Relaxed structures from a DFT study of the reaction MoO2Cl2 → MoO2Cl* + Cl* (dissociative adsorption) on bare cubic TaN(100), distorted

They can include metastable forms and reference structures, such as a clean host or a free molecule. Learned potentials proposed many of the starting structures, and made any amorphous part.

A slab (Cl2MoN48O2Ta48, net moment 0.2 μB), relaxed in r2SCAN+rVV10 with the first 32 atoms held:
101
Lattice="12.4087 0 0 0 12.4087 0 0 0 22.5" pbc="T T F"
N 0 0 6
N 3.102 0 6
N 6.204 0 6
N 9.306 0 6
Ta 1.551 1.551 6
Ta 4.653 1.551 6
Ta 7.755 1.551 6
Ta 10.858 1.551 6
N 0 3.102 6
N 3.102 3.102 6
N 6.204 3.102 6
N 9.306 3.102 6
Ta 1.551 4.653 6
Ta 4.653 4.653 6
Ta 7.755 4.653 6
Ta 10.858 4.653 6
N 0 6.204 6
N 3.102 6.204 6
N 6.204 6.204 6
N 9.306 6.204 6
Ta 1.551 7.755 6
Ta 4.653 7.755 6
Ta 7.755 7.755 6
Ta 10.858 7.755 6
N 0 9.306 6
N 3.102 9.306 6
N 6.204 9.306 6
N 9.306 9.306 6
Ta 1.551 10.858 6
Ta 4.653 10.858 6
Ta 7.755 10.858 6
Ta 10.858 10.858 6
N 4.691 1.296 8.137
N 1.518 1.78 8.105
Ta 9.312 2.91 8.064
Ta 6.049 3.073 8.143
Ta 12.364 3.279 8.141
N 7.752 4.447 8.149
N 1.754 4.556 8.096
N 4.667 4.858 8.094
Ta 0.025 5.99 8.125
Ta 6.42 6.206 8.114
Ta 9.123 6.188 8.142
N 10.897 7.511 8.12
N 4.834 7.685 8.132
N 1.33 7.77 8.092
N 7.706 7.97 8.087
Ta 12.229 9.296 8.126
N 1.547 10.651 8.129
N 7.95 10.822 8.106
N 4.41 10.897 8.114
N 10.849 11.067 8.1
Ta 6.204 12.171 8.133
Ta 0.191 12.405 8.115
Ta 2.928 0.004 8.211
Ta 9.297 0.194 8.248
N 7.549 1.517 8.152
N 11.052 1.509 8.154
Ta 3.282 3.068 8.203
N 10.664 4.665 8.166
Ta 3.065 6.313 8.194
Ta 3.098 9.164 8.229
Ta 9.433 9.288 8.215
Ta 6.148 9.46 8.15
Ta 1.631 1.469 10.173
Ta 4.547 1.558 10.203
N 9.308 3.223 10.23
Ta 4.537 4.543 10.185
Ta 1.598 4.648 10.172
Ta 1.656 7.747 10.196
Ta 4.573 7.795 10.216
Ta 7.84 7.803 10.168
Ta 10.762 7.834 10.194
Ta 4.606 10.746 10.203
Ta 7.786 10.747 10.201
Ta 10.782 10.717 10.201
Ta 1.631 10.808 10.216
N 12.399 3.075 10.327
N 6.201 6.181 10.336
N 6.196 12.343 10.322
N 0.013 12.364 10.323
Ta 7.846 1.501 10.422
Ta 10.739 1.504 10.425
N 6.169 3.065 10.378
N 9.322 6.183 10.395
N 12.399 6.217 10.388
N 12.406 9.271 10.433
Ta 7.67 4.686 10.54
N 6.199 9.25 10.525
N 9.304 12.247 10.491
Ta 10.943 4.691 10.581
N 3.137 6.18 10.594
N 3.139 12.354 10.596
N 3.033 3.074 10.655
N 3.082 9.272 10.746
N 9.29 9.289 10.783
Mo 9.284 2.873 12.28
O 7.909 4.436 12.338
O 10.71 4.404 12.368
Cl 11 1.247 12.877
Cl 7.571 1.255 12.882

A slab (Cl2MoN48O2Ta48, net moment 0.3 μB), relaxed in r2SCAN+rVV10 with the first 32 atoms held:
101
Lattice="12.4087 0 0 0 12.4087 0 0 0 22.5" pbc="T T F"
N 0 0 6
N 3.102 0 6
N 6.204 0 6
N 9.306 0 6
Ta 1.551 1.551 6
Ta 4.653 1.551 6
Ta 7.755 1.551 6
Ta 10.858 1.551 6
N 0 3.102 6
N 3.102 3.102 6
N 6.204 3.102 6
N 9.306 3.102 6
Ta 1.551 4.653 6
Ta 4.653 4.653 6
Ta 7.755 4.653 6
Ta 10.858 4.653 6
N 0 6.204 6
N 3.102 6.204 6
N 6.204 6.204 6
N 9.306 6.204 6
Ta 1.551 7.755 6
Ta 4.653 7.755 6
Ta 7.755 7.755 6
Ta 10.858 7.755 6
N 0 9.306 6
N 3.102 9.306 6
N 6.204 9.306 6
N 9.306 9.306 6
Ta 1.551 10.858 6
Ta 4.653 10.858 6
Ta 7.755 10.858 6
Ta 10.858 10.858 6
N 4.708 1.389 8.134
N 1.521 1.741 8.103
Ta 6.145 3.096 8.132
Ta 9.511 3.103 8.06
N 1.522 4.47 8.102
N 4.719 4.815 8.118
Ta 6.404 6.225 8.113
N 4.681 7.576 8.142
N 10.913 7.57 8.125
N 1.522 7.918 8.099
N 7.738 7.945 8.092
N 1.524 10.696 8.106
N 7.732 10.678 8.099
N 4.679 11.038 8.119
N 10.919 11.051 8.116
Ta 6.399 12.397 8.111
Ta 0.207 0.017 8.152
Ta 2.98 0.006 8.167
N 10.886 1.371 8.154
N 7.803 1.68 8.175
Ta 3.196 3.101 8.213
N 7.796 4.524 8.166
N 10.883 4.836 8.156
Ta 0.203 6.19 8.152
Ta 2.985 6.201 8.168
Ta 9.178 6.222 8.151
Ta 3.198 9.304 8.208
Ta 6.056 9.309 8.207
Ta 9.42 9.311 8.205
Ta 12.235 9.31 8.158
Ta 9.18 12.392 8.152
Ta 12.214 3.104 8.298
Ta 1.686 1.629 10.225
Ta 4.528 1.654 10.222
N 9.179 3.101 10.239
Ta 4.53 4.538 10.215
Ta 1.691 4.57 10.226
Ta 1.705 7.837 10.217
Ta 4.571 7.858 10.239
Ta 7.878 7.873 10.203
Ta 10.767 7.864 10.225
Ta 4.571 10.745 10.229
Ta 7.877 10.736 10.208
Ta 10.767 10.746 10.221
Ta 1.704 10.77 10.22
N 6.245 0.003 10.325
N 0.049 6.215 10.295
N 6.247 6.198 10.325
N 0.047 12.397 10.295
N 9.328 0.007 10.38
Ta 10.907 1.649 10.434
N 6.19 3.098 10.391
Ta 10.911 4.556 10.435
N 9.332 6.197 10.385
N 0.009 9.304 10.432
N 0.162 3.102 10.533
N 3.159 6.201 10.53
N 6.217 9.303 10.523
N 3.156 12.406 10.53
Ta 7.718 1.474 10.588
Ta 7.73 4.734 10.584
N 3.116 3.101 10.938
N 3.129 9.306 10.927
N 9.327 9.306 10.942
Mo 9.525 3.105 12.3
O 7.973 1.698 12.379
O 7.973 4.511 12.377
Cl 11.148 1.385 12.89
Cl 11.147 4.823 12.892

A slab (Cl2MoN48O2Ta48, net moment 0.5 μB), relaxed in r2SCAN+rVV10 with the first 32 atoms held:
101
Lattice="12.4087 0 0 0 12.4087 0 0 0 22.5" pbc="T T F"
N 0 0 6
N 3.102 0 6
N 6.204 0 6
N 9.306 0 6
Ta 1.551 1.551 6
Ta 4.653 1.551 6
Ta 7.755 1.551 6
Ta 10.858 1.551 6
N 0 3.102 6
N 3.102 3.102 6
N 6.204 3.102 6
N 9.306 3.102 6
Ta 1.551 4.653 6
Ta 4.653 4.653 6
Ta 7.755 4.653 6
Ta 10.858 4.653 6
N 0 6.204 6
N 3.102 6.204 6
N 6.204 6.204 6
N 9.306 6.204 6
Ta 1.551 7.755 6
Ta 4.653 7.755 6
Ta 7.755 7.755 6
Ta 10.858 7.755 6
N 0 9.306 6
N 3.102 9.306 6
N 6.204 9.306 6
N 9.306 9.306 6
Ta 1.551 10.858 6
Ta 4.653 10.858 6
Ta 7.755 10.858 6
Ta 10.858 10.858 6
N 1.371 1.489 8.122
N 4.865 1.513 8.085
N 7.591 1.491 8.12
N 11.035 1.506 8.093
N 7.959 4.636 8.112
N 10.708 4.645 8.137
N 1.749 4.654 8.141
Ta 0.033 6.045 8.107
Ta 6.243 6.046 8.125
Ta 3.112 6.349 8.123
Ta 9.324 6.369 8.12
N 4.83 7.71 8.119
Ta 9.281 9.091 8.073
Ta 6.185 9.451 8.143
N 10.662 10.812 8.055
N 1.719 10.92 8.112
N 4.458 10.912 8.076
Ta 6.213 12.184 8.126
Ta 9.307 0.132 8.167
Ta 3.114 0.222 8.158
Ta 9.318 2.93 8.201
Ta 3.117 2.961 8.179
Ta 0.017 3.185 8.217
Ta 6.218 3.195 8.216
N 4.504 4.671 8.162
N 1.39 7.737 8.168
N 7.59 7.729 8.179
N 11.034 7.731 8.182
Ta 3.094 9.213 8.217
N 7.915 10.819 8.17
Ta 12.374 12.208 8.196
Ta 12.384 9.431 8.251
Ta 1.477 1.646 10.232
Ta 4.725 1.631 10.199
Ta 7.705 1.675 10.213
Ta 10.942 1.658 10.216
Ta 1.453 4.516 10.231
Ta 4.741 4.5 10.245
Ta 7.65 4.528 10.21
Ta 10.969 4.494 10.228
Ta 4.53 7.849 10.217
Ta 1.681 10.722 10.239
Ta 4.562 10.711 10.188
Ta 11.043 10.9 10.247
N 9.288 0.015 10.345
N 9.304 6.107 10.293
N 0.005 6.161 10.33
Ta 1.681 7.88 10.262
N 9.351 9.437 10.264
N 0.111 0.015 10.44
N 3.125 0.021 10.375
N 3.097 6.193 10.364
N 6.184 6.167 10.359
N 6.223 9.261 10.366
N 6.213 12.36 10.379
N 9.317 3.11 10.548
Ta 10.757 7.752 10.463
N 0.035 9.23 10.511
N 3.112 3.111 10.562
Ta 7.821 7.736 10.57
Ta 7.735 10.903 10.565
N 0.015 3.07 10.918
N 6.203 3.068 10.875
N 3.134 9.308 10.964
Mo 9.167 8.994 12.302
O 7.879 10.599 12.372
O 7.767 7.639 12.468
Cl 10.929 10.831 12.752
Cl 10.856 7.327 12.886

A slab (Cl2MoN48O2Ta48, net moment 0.1 μB), relaxed in r2SCAN+rVV10 with the first 32 atoms held:
101
Lattice="12.4087 0 0 0 12.4087 0 0 0 22.5" pbc="T T F"
N 0 0 6
N 3.102 0 6
N 6.204 0 6
N 9.306 0 6
Ta 1.551 1.551 6
Ta 4.653 1.551 6
Ta 7.755 1.551 6
Ta 10.858 1.551 6
N 0 3.102 6
N 3.102 3.102 6
N 6.204 3.102 6
N 9.306 3.102 6
Ta 1.551 4.653 6
Ta 4.653 4.653 6
Ta 7.755 4.653 6
Ta 10.858 4.653 6
N 0 6.204 6
N 3.102 6.204 6
N 6.204 6.204 6
N 9.306 6.204 6
Ta 1.551 7.755 6
Ta 4.653 7.755 6
Ta 7.755 7.755 6
Ta 10.858 7.755 6
N 0 9.306 6
N 3.102 9.306 6
N 6.204 9.306 6
N 9.306 9.306 6
Ta 1.551 10.858 6
Ta 4.653 10.858 6
Ta 7.755 10.858 6
Ta 10.858 10.858 6
Ta 0.146 0.004 8.101
Ta 2.87 0.002 8.089
N 4.617 1.354 8.058
N 10.829 1.376 8.129
N 7.714 1.727 8.093
Ta 12.271 3.071 8.124
N 1.532 4.48 8.14
N 7.71 4.457 8.116
N 4.732 4.834 8.097
N 10.896 4.822 8.138
Ta 0.169 6.207 8.108
N 4.732 7.579 8.096
N 1.535 7.933 8.132
N 7.71 7.957 8.105
Ta 12.27 9.336 8.122
N 7.72 10.683 8.107
N 10.831 11.036 8.114
N 4.613 11.059 8.062
Ta 6.352 -0.001 8.185
Ta 9.129 0.001 8.198
N 1.537 1.709 8.193
Ta 3.252 3.093 8.203
Ta 6 3.07 8.198
Ta 9.404 3.107 8.217
Ta 3.022 6.203 8.206
Ta 6.443 6.207 8.157
Ta 9.181 6.206 8.158
N 10.895 7.588 8.154
Ta 3.254 9.319 8.2
Ta 6.003 9.345 8.201
Ta 9.406 9.301 8.217
N 1.535 10.704 8.189
Ta 7.87 1.615 10.215
Ta 10.728 1.658 10.219
Ta 7.854 4.568 10.224
Ta 10.723 4.558 10.229
Ta 1.676 4.774 10.238
Ta 4.528 4.765 10.215
Ta 1.677 7.634 10.234
Ta 4.529 7.643 10.214
Ta 7.854 7.833 10.219
Ta 10.727 7.839 10.237
Ta 10.729 10.74 10.212
Ta 7.872 10.786 10.223
N 3.247 0 10.298
Ta 4.701 1.686 10.252
Ta 4.708 10.725 10.253
N 6.243 12.406 10.347
N 12.308 12.407 10.267
N 3.038 3.105 10.432
N 12.372 3.122 10.356
N 6.219 3.191 10.43
N 0.007 6.203 10.354
N 6.242 6.203 10.361
N 6.221 9.216 10.431
N 3.04 9.306 10.427
N 12.375 9.283 10.354
N 9.319 12.406 10.538
Ta 1.54 1.457 10.59
N 9.33 6.201 10.552
Ta 1.541 10.951 10.588
N 9.286 3.106 10.892
N 9.288 9.296 10.891
N 3.114 6.206 10.96
Mo 2.657 0 12.35
O 1.347 1.436 12.485
O 1.348 10.97 12.482
Cl 4.579 1.67 12.756
Cl 4.58 10.738 12.757

A slab (Cl2MoN48O2Ta48), relaxed in r2SCAN+rVV10 with the first 32 atoms held:
101
Lattice="12.4087 0 0 0 12.4087 0 0 0 22.5" pbc="T T F"
N 0 0 6
N 3.102 0 6
N 6.204 0 6
N 9.306 0 6
Ta 1.551 1.551 6
Ta 4.653 1.551 6
Ta 7.755 1.551 6
Ta 10.858 1.551 6
N 0 3.102 6
N 3.102 3.102 6
N 6.204 3.102 6
N 9.306 3.102 6
Ta 1.551 4.653 6
Ta 4.653 4.653 6
Ta 7.755 4.653 6
Ta 10.858 4.653 6
N 0 6.204 6
N 3.102 6.204 6
N 6.204 6.204 6
N 9.306 6.204 6
Ta 1.551 7.755 6
Ta 4.653 7.755 6
Ta 7.755 7.755 6
Ta 10.858 7.755 6
N 0 9.306 6
N 3.102 9.306 6
N 6.204 9.306 6
N 9.306 9.306 6
Ta 1.551 10.858 6
Ta 4.653 10.858 6
Ta 7.755 10.858 6
Ta 10.858 10.858 6
Ta 2.97 0.018 8.141
N 10.87 1.35 8.106
N 1.525 1.719 8.098
N 7.81 1.729 8.104
Ta 3.245 3.077 8.113
N 7.825 4.473 8.121
N 4.643 4.81 8.119
N 10.86 4.85 8.115
Ta 0.203 6.213 8.061
Ta 2.925 6.216 8.123
N 4.67 7.565 8.14
N 10.876 7.627 8.132
N 7.808 7.936 8.096
Ta 3.284 9.295 8.111
Ta 9.542 9.341 8.123
N 1.618 10.69 8.138
N 7.783 10.667 8.102
N 4.651 11.033 8.146
N 10.852 11.068 8.103
Ta 6.36 0 8.2
N 4.669 1.374 8.177
Ta 6.128 3.095 8.219
Ta 9.517 3.093 8.156
Ta 12.252 3.132 8.212
N 1.582 4.493 8.174
Ta 6.367 6.192 8.2
Ta 9.153 6.21 8.162
N 1.579 7.936 8.187
Ta 6.109 9.304 8.223
Ta 12.276 9.339 8.154
Ta 9.116 12.396 8.154
Ta 0.124 12.374 8.288
Ta 1.515 1.454 10.201
Ta 10.911 1.536 10.191
Ta 7.676 1.642 10.225
Ta 4.79 4.534 10.221
Ta 7.645 4.58 10.227
N 12.3 6.286 10.173
Ta 7.645 7.787 10.194
Ta 4.779 7.854 10.218
Ta 4.794 10.776 10.229
Ta 7.682 10.825 10.209
Ta 1.479 10.952 10.218
N 9.276 0.02 10.346
Ta 4.812 1.637 10.259
Ta 10.91 4.589 10.305
N 3.16 6.202 10.306
N 9.285 6.23 10.344
N 3.138 9.317 10.336
N 9.335 9.267 10.335
N 3.134 3.087 10.371
N 0.027 9.266 10.39
Ta 10.967 10.902 10.379
N 3.14 12.399 10.4
N 0.058 3.053 10.458
N 9.346 3.115 10.486
Ta 1.544 7.674 10.498
N 6.212 0.007 10.579
Ta 1.504 4.712 10.574
N 6.174 6.192 10.553
N 12.405 0.067 10.654
Ta 10.819 7.762 10.712
N 6.258 9.311 10.815
N 6.242 3.1 10.923
Mo 0.144 6.081 12.196
O 1.503 4.719 12.484
O 11.009 7.507 12.492
Cl 10.757 10.868 12.746
Cl 1.857 7.988 12.895

A slab (Cl2MoN48O2Ta48), relaxed in r2SCAN+rVV10 with the first 32 atoms held:
101
Lattice="12.4087 0 0 0 12.4087 0 0 0 22.5" pbc="T T F"
N 0 0 6
N 3.102 0 6
N 6.204 0 6
N 9.306 0 6
Ta 1.551 1.551 6
Ta 4.653 1.551 6
Ta 7.755 1.551 6
Ta 10.858 1.551 6
N 0 3.102 6
N 3.102 3.102 6
N 6.204 3.102 6
N 9.306 3.102 6
Ta 1.551 4.653 6
Ta 4.653 4.653 6
Ta 7.755 4.653 6
Ta 10.858 4.653 6
N 0 6.204 6
N 3.102 6.204 6
N 6.204 6.204 6
N 9.306 6.204 6
Ta 1.551 7.755 6
Ta 4.653 7.755 6
Ta 7.755 7.755 6
Ta 10.858 7.755 6
N 0 9.306 6
N 3.102 9.306 6
N 6.204 9.306 6
N 9.306 9.306 6
Ta 1.551 10.858 6
Ta 4.653 10.858 6
Ta 7.755 10.858 6
Ta 10.858 10.858 6
Ta 6.335 0.02 8.141
N 10.844 1.351 8.107
N 1.498 1.731 8.105
N 7.784 1.719 8.099
Ta 6.062 3.076 8.113
N 1.481 4.473 8.122
N 4.665 4.81 8.119
N 10.856 4.85 8.116
Ta 6.38 6.217 8.122
Ta 9.102 6.211 8.06
N 4.635 7.567 8.14
N 10.837 7.627 8.132
N 1.498 7.937 8.094
Ta 6.023 9.295 8.11
Ta 12.172 9.341 8.123
N 1.519 10.668 8.1
N 7.687 10.691 8.137
N 4.657 11.033 8.146
N 10.865 11.07 8.103
Ta 2.946 0.001 8.199
N 4.637 1.375 8.177
Ta 3.179 3.096 8.22
Ta 9.463 3.132 8.21
Ta 12.199 3.093 8.155
N 7.723 4.493 8.175
Ta 0.153 6.211 8.162
Ta 2.939 6.192 8.199
N 7.73 7.936 8.188
Ta 3.196 9.305 8.222
Ta 9.439 9.34 8.154
Ta 0.191 12.399 8.152
Ta 9.183 12.374 8.287
Ta 7.792 1.453 10.201
Ta 10.805 1.538 10.191
Ta 1.63 1.642 10.225
Ta 4.515 4.532 10.222
Ta 1.661 4.58 10.227
N 9.414 6.285 10.172
Ta 1.662 7.79 10.194
Ta 4.527 7.855 10.218
Ta 1.627 10.821 10.208
Ta 4.512 10.774 10.23
Ta 7.828 10.953 10.218
N 0.031 0.019 10.344
Ta 4.493 1.638 10.26
Ta 10.805 4.59 10.305
N 0.021 6.23 10.344
N 6.146 6.202 10.305
N 6.167 9.318 10.336
N 12.381 9.267 10.335
N 6.172 3.087 10.371
N 9.279 9.266 10.391
Ta 10.749 10.901 10.38
N 6.166 12.399 10.399
N 9.248 3.053 10.457
N 12.369 3.115 10.487
Ta 7.762 7.674 10.5
N 3.094 0.007 10.577
Ta 7.802 4.712 10.575
N 3.132 6.193 10.551
N 9.312 0.067 10.654
Ta 10.896 7.762 10.711
N 3.05 9.311 10.822
N 3.063 3.1 10.927
Mo 9.163 6.081 12.196
O 7.803 4.719 12.484
O 10.706 7.507 12.491
Cl 10.957 10.864 12.747
Cl 7.449 7.988 12.896

A slab (Cl2MoN48O2Ta48, net moment 0.4 μB), relaxed in r2SCAN+rVV10 with the first 32 atoms held:
101
Lattice="12.4087 0 0 0 12.4087 0 0 0 22.5" pbc="T T F"
N 0 0 6
N 3.102 0 6
N 6.204 0 6
N 9.306 0 6
Ta 1.551 1.551 6
Ta 4.653 1.551 6
Ta 7.755 1.551 6
Ta 10.858 1.551 6
N 0 3.102 6
N 3.102 3.102 6
N 6.204 3.102 6
N 9.306 3.102 6
Ta 1.551 4.653 6
Ta 4.653 4.653 6
Ta 7.755 4.653 6
Ta 10.858 4.653 6
N 0 6.204 6
N 3.102 6.204 6
N 6.204 6.204 6
N 9.306 6.204 6
Ta 1.551 7.755 6
Ta 4.653 7.755 6
Ta 7.755 7.755 6
Ta 10.858 7.755 6
N 0 9.306 6
N 3.102 9.306 6
N 6.204 9.306 6
N 9.306 9.306 6
Ta 1.551 10.858 6
Ta 4.653 10.858 6
Ta 7.755 10.858 6
Ta 10.858 10.858 6
N 4.673 1.394 8.105
N 10.849 1.356 8.093
N 7.789 1.723 8.111
Ta 3.238 3.094 8.117
N 7.808 4.462 8.117
N 10.817 4.845 8.103
Ta 2.946 6.193 8.11
Ta 9.093 6.198 8.14
N 4.637 7.582 8.141
N 10.806 7.551 8.138
N 1.563 7.923 8.128
N 7.779 7.942 8.099
Ta 3.26 9.327 8.115
N 1.527 10.684 8.06
N 7.785 10.653 8.12
N 10.864 11.046 8.077
Ta 9.112 12.391 8.142
Ta 0.185 0.005 8.16
Ta 2.929 0.001 8.159
N 1.557 1.722 8.187
Ta 6.118 3.125 8.212
Ta 9.501 3.102 8.164
Ta 12.278 3.092 8.239
N 1.549 4.483 8.155
N 4.629 4.827 8.156
Ta 0.103 6.203 8.244
Ta 6.344 6.196 8.187
Ta 9.518 9.313 8.153
Ta 12.24 9.305 8.203
N 4.653 11.021 8.153
Ta 6.346 12.384 8.195
Ta 6.078 9.317 8.257
Ta 10.877 1.623 10.177
Ta 4.81 1.727 10.221
Ta 7.665 1.674 10.214
Ta 4.799 4.589 10.247
Ta 7.67 4.599 10.227
Ta 1.459 4.744 10.237
Ta 10.939 4.662 10.211
Ta 1.425 7.65 10.22
Ta 10.953 7.705 10.219
Ta 7.669 7.79 10.197
Ta 4.736 7.876 10.217
Ta 7.675 10.867 10.207
N 9.252 0.037 10.319
N 3.27 0.109 10.288
N 3.13 3.143 10.34
N 3.085 9.27 10.306
Ta 10.881 10.78 10.345
N 12.272 0.015 10.375
N 3.095 6.21 10.362
N 9.276 6.208 10.375
N 9.304 9.25 10.354
Ta 1.56 10.945 10.389
N 6.22 0.054 10.484
Ta 1.496 1.445 10.549
N 9.33 3.142 10.478
N 0.066 9.309 10.476
Ta 4.76 10.802 10.467
N 0.044 3.093 10.571
N 6.179 6.223 10.564
N 6.286 9.29 10.721
N 12.354 6.179 10.787
N 6.251 3.153 10.92
O 4.343 11.028 12.325
O 1.905 1.355 12.385
Mo 2.66 11.962 12.394
Cl 10.724 10.804 12.71
Cl 1.872 11.201 14.385

A slab (Cl2MoN48O2Ta48, net moment 0.7 μB), relaxed in r2SCAN+rVV10 with the first 32 atoms held:
101
Lattice="12.4087 0 0 0 12.4087 0 0 0 22.5" pbc="T T F"
N 0 0 6
N 3.102 0 6
N 6.204 0 6
N 9.306 0 6
Ta 1.551 1.551 6
Ta 4.653 1.551 6
Ta 7.755 1.551 6
Ta 10.858 1.551 6
N 0 3.102 6
N 3.102 3.102 6
N 6.204 3.102 6
N 9.306 3.102 6
Ta 1.551 4.653 6
Ta 4.653 4.653 6
Ta 7.755 4.653 6
Ta 10.858 4.653 6
N 0 6.204 6
N 3.102 6.204 6
N 6.204 6.204 6
N 9.306 6.204 6
Ta 1.551 7.755 6
Ta 4.653 7.755 6
Ta 7.755 7.755 6
Ta 10.858 7.755 6
N 0 9.306 6
N 3.102 9.306 6
N 6.204 9.306 6
N 9.306 9.306 6
Ta 1.551 10.858 6
Ta 4.653 10.858 6
Ta 7.755 10.858 6
Ta 10.858 10.858 6
Ta 12.191 9.326 8.048
Ta 2.887 0.004 8.117
N 4.622 1.369 8.135
N 10.822 1.365 8.085
N 1.554 1.741 8.103
N 7.77 1.717 8.131
Ta 3.265 3.12 8.146
N 1.536 4.468 8.113
N 7.793 4.491 8.111
N 4.63 4.847 8.122
N 10.844 4.838 8.124
Ta 2.89 6.186 8.125
Ta 9.148 6.227 8.144
N 4.611 7.573 8.111
N 7.753 7.945 8.114
Ta 9.494 9.306 8.127
N 7.751 10.663 8.095
N 4.598 11.025 8.138
Ta 9.115 12.4 8.124
Ta 6.102 3.105 8.206
Ta 9.468 3.102 8.171
Ta 0.153 6.212 8.175
Ta 6.33 6.203 8.211
N 10.841 7.602 8.192
N 1.509 7.929 8.166
Ta 3.192 9.3 8.165
Ta 6.051 9.3 8.237
N 1.521 10.713 8.166
N 10.81 11.041 8.193
Ta 0.136 12.403 8.166
Ta 6.315 12.405 8.212
Ta 12.288 3.121 8.282
Ta 1.452 1.584 10.184
Ta 7.612 1.622 10.232
Ta 4.747 1.655 10.234
Ta 10.841 1.653 10.191
Ta 4.721 4.596 10.226
Ta 7.614 4.615 10.223
Ta 10.901 4.58 10.221
Ta 7.672 7.716 10.196
Ta 4.763 7.82 10.202
N 0.078 9.361 10.171
Ta 4.746 10.8 10.216
Ta 7.646 10.948 10.184
N 9.266 0.029 10.327
N 3.112 6.222 10.343
Ta 1.56 7.704 10.317
N 9.277 9.312 10.314
N 3.049 12.389 10.347
N 3.11 3.071 10.42
Ta 1.477 4.57 10.385
N 9.279 6.207 10.376
N 12.353 6.195 10.377
N 3.13 9.322 10.425
N 12.385 12.396 10.412
N 9.268 3.116 10.48
Ta 10.89 10.804 10.513
N 6.131 0.03 10.627
N 6.148 6.205 10.622
Ta 10.919 7.814 10.623
N 12.362 3.048 10.678
N 6.282 9.32 10.655
Ta 1.574 10.838 10.703
N 6.182 3.122 10.876
Mo 12.308 9.228 12.21
O 10.936 7.843 12.509
O 1.403 10.664 12.509
Cl 1.613 4.763 12.755
Cl 10.538 11.119 12.901

A slab (Cl2MoN48O2Ta48, net moment 0.2 μB), relaxed in r2SCAN+rVV10 with the first 32 atoms held:
101
Lattice="12.4087 0 0 0 12.4087 0 0 0 20" pbc="T T F"
N 0 0 6
N 3.102 0 6
N 6.204 0 6
N 9.306 0 6
Ta 1.551 1.551 6
Ta 4.653 1.551 6
Ta 7.755 1.551 6
Ta 10.858 1.551 6
N 0 3.102 6
N 3.102 3.102 6
N 6.204 3.102 6
N 9.306 3.102 6
Ta 1.551 4.653 6
Ta 4.653 4.653 6
Ta 7.755 4.653 6
Ta 10.858 4.653 6
N 0 6.204 6
N 3.102 6.204 6
N 6.204 6.204 6
N 9.306 6.204 6
Ta 1.551 7.755 6
Ta 4.653 7.755 6
Ta 7.755 7.755 6
Ta 10.858 7.755 6
N 0 9.306 6
N 3.102 9.306 6
N 6.204 9.306 6
N 9.306 9.306 6
Ta 1.551 10.858 6
Ta 4.653 10.858 6
Ta 7.755 10.858 6
Ta 10.858 10.858 6
N 4.691 1.296 8.137
N 1.517 1.78 8.105
Ta 9.312 2.91 8.064
Ta 6.049 3.072 8.143
Ta 12.364 3.279 8.141
N 7.752 4.447 8.148
N 1.754 4.556 8.096
N 4.667 4.859 8.094
Ta 0.025 5.99 8.125
Ta 6.421 6.206 8.114
Ta 9.123 6.188 8.142
N 10.897 7.511 8.12
N 4.834 7.685 8.131
N 1.33 7.77 8.092
N 7.706 7.971 8.087
Ta 12.229 9.296 8.126
N 1.547 10.651 8.13
N 7.95 10.822 8.106
N 4.41 10.897 8.114
N 10.848 11.067 8.1
Ta 6.203 12.171 8.133
Ta 0.191 12.405 8.115
Ta 2.928 0.005 8.211
Ta 9.297 0.194 8.247
N 7.549 1.517 8.152
N 11.052 1.509 8.154
Ta 3.282 3.068 8.203
N 10.663 4.665 8.166
Ta 3.065 6.313 8.194
Ta 3.098 9.163 8.229
Ta 9.433 9.288 8.215
Ta 6.148 9.46 8.15
Ta 1.631 1.469 10.173
Ta 4.548 1.558 10.203
N 9.308 3.223 10.229
Ta 4.537 4.543 10.185
Ta 1.598 4.648 10.172
Ta 1.656 7.746 10.195
Ta 4.573 7.795 10.216
Ta 7.84 7.803 10.168
Ta 10.762 7.833 10.194
Ta 4.606 10.746 10.203
Ta 7.784 10.748 10.201
Ta 10.782 10.718 10.201
Ta 1.631 10.808 10.216
N 12.399 3.075 10.327
N 6.2 6.181 10.336
N 6.196 12.344 10.322
N 0.013 12.364 10.323
Ta 7.846 1.501 10.422
Ta 10.738 1.504 10.425
N 6.169 3.065 10.378
N 9.323 6.184 10.396
N 12.399 6.217 10.388
N 12.406 9.271 10.433
Ta 7.671 4.687 10.539
N 6.198 9.25 10.526
N 9.303 12.248 10.49
Ta 10.943 4.691 10.581
N 3.138 6.18 10.595
N 3.139 12.354 10.596
N 3.033 3.074 10.654
N 3.082 9.272 10.744
N 9.29 9.289 10.78
Mo 9.284 2.873 12.28
O 7.908 4.435 12.338
O 10.71 4.404 12.368
Cl 10.999 1.245 12.877
Cl 7.57 1.256 12.882
